Calculated properties

Cr substituting for Fe in LiLa2FeO6 in R-3 (1 in 4) was studied in DFT-PBEsol (remark: not the ground state; doubtful), where its total spin moment ms of the cell equals 8 Bohr magnetons and its largest on-site spin moment equals 2.137 Bohr magnetons.
A neutral gallium monovacancy (VGa) (site 1 of 3) in trigonal Ga₃BN₃P in P3m1 (vs. pure elements, 32 atoms/cell) was studied in r2SCAN+D4, where its formation enthalpy equals 6.10 eV.
Within DFT-r2SCAN, zinc replacing cadmium (ZnCd) (next to 3 S and 1 Se) in triclinic Cd₆S₄SeTe in P1 (on 1 of 24 sublattice sites) is found to have a unit-cell edge length a of 4.252 Å, a lattice constant b of 7.347 Å, a c lattice constant of 11.25 Å, an average distance from the impurity site to the 4 nearest atoms of 2.428 Å and a change in average atomic volume of -1.003 %.
Within vdW-DF2, gold replacing nickel (AuNi) (site 2 of 2) in hexagonal Pt₂Ni₃Cu₅ intermetallic in P6̄m2 (11.1% Au substitution) is found to have a D(E) averaged from about 0.4 eV below to about 0.4 eV above EF of 0.808 states/eV per atom.
Within r2SCAN+rVV10, a (010)-oriented surface of orthorhombic Zr₂Ta₂MoC₅ (zirconium tantalum molybdenum carbide) in Imm2 (9.0 Å slab) is found to have an E_surf of 1.80 J m⁻².
Within SevenNet-l3i5 (machine-learned potential), GdBiO4 in P21/c is found to have an incompressibility of 106 GPa.
Within PET-MAD-S 1.6 (machine-learned potential), tetragonal MgSc₃Ir₂ intermetallic in P4/mmm is found to have an enthalpy of formation of -0.79 eV atom⁻¹.
monoclinic Sc₃BiS₆ (scandium bismuth sulfide) in P2₁/m was studied in PET-MAD-S 1.6 (machine-learned potential), where its volume equals 21.1 Å³/atom.
Within DFT-PBEsol, tetragonal Zr₄Sn₄Fe₂CoNi in P4 is found to have a D(E) averaged from about 0.4 eV below to about 0.4 eV above EF of 0.731 states/eV per atom, a near-EF spin polarization of -26.90 %, a largest on-site spin moment of 1.072 Bohr magnetons and a ΔH_mix relative to Zr₂Sn₂FeCo (P4212) and Zr₂Sn₂FeNi (P4212) of -0.190 meV/atom.
Within DFT-HSE06, I substituting for S (site 2 of 2) in YAgS2 in P212121 (1 in 16) is found to have a substitution energy E_sub of 2.14 eV.
K substituting for Sr in SrCa2Ga2 in P4/mbm (1 in 6) was studied in DFT-r2SCAN, where its unit-cell edge length a equals 8.328 Å, its c lattice constant equals 4.349 Å, its average distance from the impurity site to the 4 nearest atoms equals 3.442 Å and its change in average atomic volume equals 0.252 %.
Within LAK, a (100)-oriented surface of tetragonal InAl₂P₂Sb in I4̄m2 (8.2 Å slab) is found to have an E_vac − E_CBM of 3.90 eV.
tetragonal MnPd₁₄Au intermetallic in P4/mmm was studied in HSE12s, where its D(E) averaged from about 0.4 eV below to about 0.4 eV above EF equals 0.494 states/eV per atom, its near-EF spin polarization equals -62.15 % and its largest on-site spin moment equals 4.566 Bohr magnetons.
A neutral H interstitial in SnGe6 in R-3m (42-atom cell, Ge-rich) was studied in DFT-HSE06 (remark: doubtful: it includes the strain energy of another functional's geometry), where its formation enthalpy equals 1.49 eV.
Within TM, a neutral cadmium monovacancy (VCd) in monoclinic Cd₂HgO₃ (cadmium mercury oxide) in Cm (periodic cell with 30 atoms) is found to have a total spin moment ms of the cell of 2 Bohr magnetons and a largest on-site spin moment of 0.243 Bohr magnetons.
Within DFT-PBEsol, bromine replacing sulfur (BrS) (site 3 of 3) in orthorhombic Ag₂PbGeS₄ in Ama2 (12.5% Br substitution) is found to have a total spin moment ms of the cell of 1 Bohr magnetons and a largest on-site spin moment of 0.188 Bohr magnetons.
Within DFT-HSE06, a (100)-oriented surface of orthorhombic IrCuB (iridium copper boride) in Fdd2 (8.6 Å slab) (remark: doubtful: it includes the strain energy of another functional's geometry) is found to have an E_surf of 2.23 J m⁻².
Gd6AsO8 in Cm (far pair) was studied in HSE12s, where its theoretical largest gap near EF equals 2.619 eV, its theoretical HOMO-LUMO energy gap ΔEHL equals 2.619 eV, its total spin moment ms of the cell equals 84 Bohr magnetons and its largest on-site spin moment equals 6.954 Bohr magnetons.
Within r2SCAN+rVV10, a (001)-oriented surface of monoclinic LiRuO₃ (lithium ruthenium oxide) in P2₁/m (14.2 Å slab) is found to have an E_surf of 1.09 J m⁻².
A (100)-oriented surface of tetragonal Ga₃Al₂As₅ (gallium aluminum arsenide) in I4̄m2 (8.0 Å slab) was studied in DFT-PBEsol, where its E_vac − E_CBM equals 4.18 eV.
A (110)-oriented film of Ti₃Fe₂Pd intermetallic (~8 Å thick, indexed on the ordered crystal's axes, outermost Fe replaced by Mn) was studied in DFT-PBEsol, where its average distance from each atom to its closest neighbor equals 2.486 Å, its distance between the outermost atomic planes equals 6.242 Å and its minimum distance d_min from a substitution site to any atom in the rest of the slab equals 2.361 Å.
Within DFT-PBEsol, the (110) surface of Sc5Ru4Au in P4/mmm (9.1 Å film) is found to have a D(E) averaged from about 0.2 eV below to about 0.2 eV above EF of 0.853 states/eV per atom.
Within DFT-PBEsol, a (101̄1)-oriented surface of rhombohedral Mg₂Rh₃Ge₂ (magnesium rhodium germanide) in R3̄m (7.2 Å slab) (remark: doubtful) is found to have a D(E) averaged from about 0.2 eV below to about 0.2 eV above EF of 0.628 states/eV per atom.
A (110)-oriented surface of cubic Sc₂ZnGa intermetallic in Fm3̄m (7.0 Å slab) was studied in DFT-PBEsol, where its E_surf equals 1.45 J m⁻².
Within DFT-HSE06, a (111)-oriented surface of cubic Cs₂PoI₆ in Fm3̄m (13.5 Å slab) is found to have an E_vac − E_CBM of 3.84 eV.
Gallium replacing germanium (GaGe) (8-fold site) in monoclinic PdNiGe₂ (palladium nickel germanide) in P2₁/m (25% Ga substitution) was studied in DFT-r2SCAN, where its D(E) averaged from about 0.4 eV below to about 0.4 eV above EF equals 0.282 states/eV per atom.
The (11-20) surface of Au5In2Sb2 in P-3m1 (8.2 Å film) was studied in DFT-PBEsol (remark: doubtful: the cells may differ in a second way, such as a distortion that only some of them made, so their differences needn't come from the stated change), where its work function equals 4.36 eV.
Within DFT-HSE06, the (11-20) surface of Mg3Hf2 in R-3m (6.3 Å film) (remark: doubtful: it includes the strain energy of another functional's geometry) is found to have an E_surf of 1.31 J m⁻².
Within DFT-HSE06, trigonal CoAs₂O₆ in P3̄1m (remark: not the ground state) is found to have a theoretical VBM–CBM gap of 4.13 eV.
Within DFT-PBEsol, a neutral As-on-Mo antisite (site 3 of 3) in WMo3P6As2 in Cm (36-atom cell) is found to have a D(E) averaged from about 0.4 eV below to about 0.4 eV above EF of 0.239 states/eV per atom.
Within DFT-PBEsol, a neutral silver-on-indium antisite (AgIn) in cubic Ni₄AgIn intermetallic in F4̄3m (periodic cell with 24 atoms) (remark: doubtful) is found to have a total spin moment ms of the cell of 1.135 Bohr magnetons.
Within DFT-HSE06, Ba5SrTa2N6 in Amm2 (remark: doubtful) is found to have a harmonic mean of the directional hole effective masses of 2.497 m_e.